[DFT (LDA)] intermetallic LaAg5 (P6/mmm): B0 = 106 GPa
[DFT-HSE06] K12SiTe3F10 (Pmmm): calculated band-gap energy = 3.3 eV